Calculated properties

At the ωB97X-D3(BJ) level, gaseous TiCl3(dmae) (name: trichloro(2-dimethylaminoethoxo)titanium) shows a smallest Cl–Ti–N valence angle of 84 deg, a widest Cl–Ti–N angle of 171 deg, a smallest Cl–Ti–O valence angle of 98 deg, a widest Cl–Ti–O angle of 127 deg and a N–Ti–O valence angle of 75 deg.